First-principles data

langasite-type La3Ga5ZrO14, T = 300 K by r2SCAN → lattice thermal conductivity within one 100 nm grain (a) 1.2 W/(m K), lattice thermal conductivity within one 100 nm grain (b) 1.2 W/(m K), lattice thermal conductivity within one 100 nm grain (c) 1.6 W/(m K)
rutile zinc difluoride, T = 300 K by r2SCAN → lattice thermal conductivity within one 100 nm grain (a) 5.6 W/(m K), lattice thermal conductivity within one 100 nm grain (b) 5.6 W/(m K), lattice thermal conductivity within one 100 nm grain (c) 7.5 W/(m K)
Ba3Mn2ScO9 (P6_3/mmc), T = 300 K by r2SCAN+U → lattice thermal conductivity within one 100 nm grain (a) 2.5 W/(m K), lattice thermal conductivity within one 100 nm grain (b) 2.5 W/(m K), lattice thermal conductivity within one 100 nm grain (c) 2.8 W/(m K)
LaAlTe3 (C2/m), T = 600 K by r2SCAN+rVV10 → lattice thermal conductivity within one 100 nm grain (a) 0.61 W/(m K), lattice thermal conductivity within one 100 nm grain (b) 0.74 W/(m K), lattice thermal conductivity within one 100 nm grain (c) 0.72 W/(m K)
Mg2TaN3 (Cmc2_1), T = 300 K by r2SCAN → lattice thermal conductivity within one 100 nm grain (a) 11 W/(m K), lattice thermal conductivity within one 100 nm grain (b) 11 W/(m K), lattice thermal conductivity within one 100 nm grain (c) 19 W/(m K)
CaY4S7 (Cm), T = 300 K by r2SCAN → lattice thermal conductivity within one 100 nm grain (a) 1.1 W/(m K), lattice thermal conductivity within one 100 nm grain (b) 1.8 W/(m K), lattice thermal conductivity within one 100 nm grain (c) 1.0 W/(m K)
Tb3ReO7 (Amm2), T = 300 K by r2SCAN → lattice thermal conductivity within one 100 nm grain (a) 2.6 W/(m K), lattice thermal conductivity within one 100 nm grain (b) 2.1 W/(m K), lattice thermal conductivity within one 100 nm grain (c) 2.2 W/(m K)
LiPr2OsO6 (P21/c), at 600 K by r2SCAN → lattice thermal conductivity within one 100 nm grain (a) 1.8 W/(m K), lattice thermal conductivity within one 100 nm grain (b) 1.4 W/(m K), lattice thermal conductivity within one 100 nm grain (c) 1.8 W/(m K)
BaSnTeO6 (P-31c), at 300 K by r2SCAN → lattice thermal conductivity within one 100 nm grain (a) 5.7 W/(m K), lattice thermal conductivity within one 100 nm grain (b) 5.7 W/(m K), lattice thermal conductivity within one 100 nm grain (c) 2.4 W/(m K)
Y2MnScS6 (P21/c), at 600 K by r2SCAN → lattice thermal conductivity within one 100 nm grain (a) 0.94 W/(m K), lattice thermal conductivity within one 100 nm grain (b) 1.1 W/(m K), lattice thermal conductivity within one 100 nm grain (c) 1.1 W/(m K)
PrBi2O4I (P4/mmm), at 300 K by r2SCAN → lattice thermal conductivity within one 100 nm grain (a) 5.5 W/(m K), lattice thermal conductivity within one 100 nm grain (b) 5.5 W/(m K), lattice thermal conductivity within one 100 nm grain (c) 0.75 W/(m K)
ZrO2 (Pnma), at 600 K by r2SCAN → lattice thermal conductivity within one 100 nm grain (a) 4.2 W/(m K), lattice thermal conductivity within one 100 nm grain (b) 5.3 W/(m K), lattice thermal conductivity within one 100 nm grain (c) 4.3 W/(m K)